First-principles data

crystal  case  theory  remark  ΔE_B(Zn 1s, initial state) with respect to the pristine-film Zn average [eV]  initial-state zinc 1s core-electron binding energy minus that of the same atom without the defect [eV]
non-crystalline InGaZnO₄  Zn atom (bonded to 4 O; 2.60 Å from the defect) at interstitial H (charge -1; as a hydroxyl; nearest metals Zn at 2.3 Å, Ga at 2.4 Å, Zn at 2.6 Å, Ga at 2.7 Å and Zn at 2.7 Å)  r2SCAN meta-GGA  not checked against measurements; a learned potential made the glass; the structure isn't a minimum in HSE06; it may ionize in a larger cell; metals trap two of the electrons, and in HSE06 such forms are almost never as stable as charge +1; includes a lasting rearrangement of the glass; without the cell's charged background, about 0.2 eV higher per unit of positive charge; with the core hole its sign may differ  -0.01  -0.03